Calculated properties

diffusion of Si along the fcc Ir Σ5 (210)[001] symmetric tilt GB | RPBE (remark: the same calculation in r2SCAN missed its lab check) | substitutional Si energy relative to the most stable Si site there: 0.00 eV | ΔE(Si_Ir–V_Ir) vs. the lowest-energy Si configuration there: 1.17 eV | relative energy of the Si interstitial or interstitialcy, referenced to the most stable Si state there: 0.37 eV
Si diffusion in bulk hcp Ru | DFT (r2SCAN) (remark: this method missed its lab check) | substitutional Si energy relative to the most stable Si site there: 0.00 eV | ΔE(Si_Ru–V_Ru) vs. the lowest-energy Si configuration there: 2.53 eV